Calculated properties

Crystal  System  Functional  Remark  Result  experimental value
P21/m MoTe2(001) on Pnma MoO3(100)  -  r2SCAN+rVV10  -  smallest cross-interface atomic separation 3.04 Å; interface dipole Δ -1.99 eV  -
Sr<sub>0.5</sub>Pb<sub>0.5</sub>Hf<sub>0.5</sub>Ti<sub>0.5</sub>O<sub>3</sub>/Y<sub>0.5</sub>Bi<sub>0.5</sub>ScO<sub>3</sub> interface, coherently strained to (001)-oriented KTaO<sub>3</sub>  -  a dielectric-dependent hybrid+SOC  this method failed a lab check: barrier for electrons  conduction band discontinuity ΔE<sub>c</sub> (positive if higher in Y<sub>0.5</sub>Bi<sub>0.5</sub>ScO<sub>3</sub>) 0.965 eV  -
ZrW<sub>2</sub> (111) (Fd-3m) on FeAs<sub>2</sub> (001) (Pnnm)  -  r2SCAN+rVV10  this method failed a lab check: work of separation  W<sub>sep</sub> 4.15 J m-2  -
Tl (0001) in contact with LiF (001)  -  r2SCAN+rVV10 with HSE06 band edges  -  φ<sub>Bn</sub> 5.72 eV  -
GeSe (100) (Pnma) covered by Ba<sub>2</sub>NF (0001) (R-3m)  -  r2SCAN+rVV10 with HSE06 band edges  -  valence band discontinuity ΔE<sub>v</sub> (positive if higher in Ba<sub>2</sub>NF) 0.65 eV; conduction band discontinuity ΔE<sub>c</sub> (positive if higher in Ba<sub>2</sub>NF) 1.15 eV  -
AuBr (001) (P4<sub>2</sub>/ncm) covered by Ga<sub>2</sub>Te<sub>5</sub> (121) (I4/m)  -  r2SCAN+rVV10 with HSE06 band edges  -  valence band discontinuity ΔE<sub>v</sub> (positive if higher in Ga<sub>2</sub>Te<sub>5</sub>) 0.07 eV; conduction band discontinuity ΔE<sub>c</sub> (positive if higher in Ga<sub>2</sub>Te<sub>5</sub>) -0.93 eV  -
InGaSb<sub>2</sub> (001) (P-4m2) [zincblende (100)] covered by CdSnAs<sub>2</sub> (100) (I-42d), lattice match 3  -  r2SCAN+rVV10 with HSE06 band edges  not checked against measurements  valence band discontinuity ΔE<sub>v</sub> (positive if higher in CdSnAs<sub>2</sub>) -0.40 eV; conduction band discontinuity ΔE<sub>c</sub> (positive if higher in CdSnAs<sub>2</sub>) -0.32 eV  -
La (001) in contact with Ta<sub>2</sub>C (01−11)  -  r2SCAN+rVV10  -  W<sub>sep</sub> 2.55 J m-2; W<sub>ad</sub> (capped at 2γ_metal) 1.68 J m-2; θ<sub>c</sub> 0 deg; interface distance d<sub>int</sub> 2.57 Å  -
TaTe<sub>2</sub> (20-1) (C2/m) on Os (0001) (P6<sub>3</sub>/mmc)  -  r2SCAN+rVV10  -  W<sub>sep</sub> 1.63 J m-2; smallest cross-interface atomic separation 2.64 Å; V<sub>CPD</sub> -0.51 eV  -
CuS/ZnO (000-1) Schottky contact  -  r2SCAN with HSE06 band edges  this method failed its lab check  φ<sub>Bn</sub> 1.68 eV; φ<sub>Bp</sub> 0.82 eV  -
NiSi/β-Ga<sub>2</sub>O<sub>3</sub> (100) Schottky contact  -  r2SCAN with HSE06 band edges  this method failed its lab check  φ<sub>Bn</sub> 0.11 eV; φ<sub>Bp</sub> 4.07 eV  -
NiAl(110) on Mo2N(101) (anti-anatase structure)  -  r2SCAN+rVV10  -  interface distance d<sub>int</sub> 1.63 Å  -
amorphous Si0.9Hf0.1O2 on Ge  -  r²SCAN  a learned potential made the glass; this method failed its lab check  density of the insulating layer 2.778 g/cm³; optical permittivity of the dielectric 2.253  -
MgAl<sub>2</sub>O<sub>4</sub> (110) (Fd-3m) on HfGeTe<sub>4</sub> (010) (Cmc2<sub>1</sub>)  -  r2SCAN+rVV10  -  W<sub>sep</sub> 0.43 J m-2; smallest cross-interface atomic separation 2.33 Å; interface dipole Δ -0.03 eV  -
Bi in place of Si at the interface of Y3Si5(0001) on Si(111)  1.3×10¹⁴ per cm²  HSE06  a lone dopant may differ; an idealized interface; the same calculation in r2SCAN failed its lab check  energy change on moving the impurity from the main interface site to a substitutional site in the silicon interior 0.79 eV; energy at the substitutional site in the third Si atomic layer relative to the main interface site 0.76 eV; ΔE vs. main interface site (Si site, atomic layer 1 of Si) 0.00 eV; energy difference ΔE (Si site in the 2nd Y<sub>3</sub>Si<sub>5</sub> atomic plane minus main interfacial site) 0.07 eV; dopant energy on the Si sublattice deep inside Y<sub>3</sub>Si<sub>5</sub>, relative to the primary interface site -0.58 eV  -
InGaAs<sub>2</sub> (112) (P-4m2) [zincblende (110)] covered by CuGaTe<sub>2</sub> (110) (I-42d), lattice match 2  -  r2SCAN+rVV10  not checked against measurements  valence band discontinuity ΔE<sub>v</sub> (positive if higher in CuGaTe<sub>2</sub>) 0.40 eV; conduction band discontinuity ΔE<sub>c</sub> (positive if higher in CuGaTe<sub>2</sub>) 0.77 eV  -
MgAl<sub>2</sub>O<sub>4</sub> (100) (Fd-3m) covered by ThOTe (001) (P4/nmm)  -  r2SCAN+rVV10 with HSE06 band edges  -  valence band discontinuity ΔE<sub>v</sub> (positive if higher in ThOTe) 4.10 eV; conduction band discontinuity ΔE<sub>c</sub> (positive if higher in ThOTe) -2.63 eV  -
CoGa/c-BN (001) Schottky contact  -  r2SCAN with HSE06 band edges  this method failed its lab check  φ<sub>Bn</sub> 3.09 eV; φ<sub>Bp</sub> 2.70 eV  -
a-SiO<sub>2</sub>/largely crystalline HfO<sub>2</sub> stack with a dipole layer of 50% In/50% Nb oxide  -  r²SCAN  a learned potential made the glass  gate threshold voltage shift -0.036 V; extra thickness 2.915 Å; E<sub>form</sub> per cation w.r.t. crystalline oxide 0.179 eV  -
InBr (010) (Cmcm) covered by Si<sub>2</sub>N<sub>2</sub>O (110) (Cmc2<sub>1</sub>)  -  r2SCAN+rVV10 with HSE06 band edges  -  valence band discontinuity ΔE<sub>v</sub> (positive if higher in Si<sub>2</sub>N<sub>2</sub>O) -2.02 eV; conduction band discontinuity ΔE<sub>c</sub> (positive if higher in Si<sub>2</sub>N<sub>2</sub>O) 3.32 eV  -
Pca21 ZrO2(100) on Pnma GeS(001)  -  r2SCAN+rVV10 with HSE06 band edges  -  valence band discontinuity ΔE<sub>v</sub> (positive if higher in ZrO<sub>2</sub>) -2.94 eV; conduction band discontinuity ΔE<sub>c</sub> (positive if higher in ZrO<sub>2</sub>) 0.87 eV  -
a-Mg<sub>0.7</sub>Hf<sub>0.3</sub>O<sub>1.3</sub>/monolayer WS<sub>2</sub> insulator-semiconductor interface  -  dielectric-dependent PBE0  a learned potential made the glass; this method failed its lab check  theoretical E<sub>g</sub> of the dielectric 5.996 eV  -
TiAlN<sub>2</sub> (001) (P4/mmm) [rock salt (100)] on SrTiO<sub>3</sub> (100) (Pm-3m)  -  r2SCAN+rVV10  -  smallest cross-interface atomic separation 1.91 Å; interface dipole Δ -2.34 eV  -
Ni<sub>2</sub>Si/Si (110) Schottky contact, with Pd segregated at the interface  -  r2SCAN with HSE06 band edges  this method failed its lab check  φ<sub>Bn</sub> 0.52 eV; φ<sub>Bp</sub> 0.60 eV  -
AlAs0.5625P0.4375/In0.375Ga0.625P on AlAs0.5625P0.4375(001)  -  HSE06+SOC  -  conduction band discontinuity ΔE<sub>c</sub> (positive if higher in In<sub>0.375</sub>Ga<sub>0.625</sub>P) 0.341 eV; valence band discontinuity ΔE<sub>v</sub> (positive if higher in AlAs<sub>0.5625</sub>P<sub>0.4375</sub>) -0.302 eV; theoretical band gap of AlAs<sub>0.5625</sub>P<sub>0.4375</sub> 2.038 eV; theoretical band gap of In<sub>0.375</sub>Ga<sub>0.625</sub>P 2.077 eV  -
Hf5Si3 on Si(111), with segregated Sb  -  r2SCAN with HSE06 band edges  this method failed its lab check  φ<sub>Bn</sub> 0.44 eV; φ<sub>Bp</sub> 0.68 eV  -
Cu<sub>2</sub>GeTe<sub>3</sub> (010) (Imm2)/ZnP<sub>2</sub> (001) (P4<sub>3</sub>2<sub>1</sub>2) Schottky contact  -  r2SCAN+rVV10 with HSE06 band edges  this method failed a lab check: a barrier's change between two metals on one substrate  φ<sub>Bn</sub> 1.38 eV; φ<sub>Bp</sub> 0.74 eV  -
F-43m GaP(110) on Fd-3m Si(110), fit 2  -  r2SCAN+rVV10 with HSE06 band edges  this method missed its lab check  valence band discontinuity ΔE<sub>v</sub> (positive if higher in GaP) -0.42 eV; conduction band discontinuity ΔE<sub>c</sub> (positive if higher in GaP) 0.68 eV  the interface of Si with GaP: valence band offset 0.8 eV (Si's edge is the higher, no intralayer), conduction band offset 0.33 eV (GaP's edge is the higher, (110) face, amorphous or crystalline Si on GaP(110), photoemission)
Al (111) in contact with Nb<sub>2</sub>O<sub>5</sub> (111)  -  r2SCAN+rVV10 with HSE06 band edges  -  φ<sub>Bn</sub> 0.34 eV  -
interstitially incorporated Cl at the TiSi<sub>2</sub>(311)/Si(111) interface, TiSi<sub>2</sub> in the C54 phase  0.43 x 10^14 cm^-2  r²SCAN  another sort of site lies lower; the contact is strongly strained; an idealized interface; this method failed its lab check  interface segregation energy E<sub>seg</sub> with respect to bulk Si -1.78 eV; ΔE<sub>seg</sub> from C54-TiSi<sub>2</sub> -3.06 eV  -
crystalline MoNb/a-ZrO<sub>2</sub> interface, interfacial oxygen 4.5 nm⁻²  -  r²SCAN  a learned potential made the glass; this method failed its lab check  effective work function (EWF) 3.933 eV  -
a-Ta<sub>0.8</sub>Al<sub>0.2</sub>O<sub>2.3</sub>/4H-SiC insulator-semiconductor interface  -  r2SCAN with hybrid band edges  a learned potential made the glass  VBO (hole barrier) 2.276 eV  -